Compound & Case & Method & Remark & Molybdenum 3d5/2 core-electron binding energy shift (ΔCEBE) from Mo bonded to 6 F in gaseous MoF$_6$ [eV] \\
\hline
monoclinic HfO$_2$(001) hydroxylated to 7.6 bridged OH groups/nm² & Mo atom (bonded to 6 F, and to O of the surface) of intact adsorbed MoF6, coverage 0.95 per nm² & HSE06 ΔSCF on r2SCAN+rVV10 geometries & not checked against measurements; at best metastable, as a reacted form is lower; less sure, as electrons probably drifted into a level that the hole pulls down; less sure for a transition metal in a compound & -3.83 \\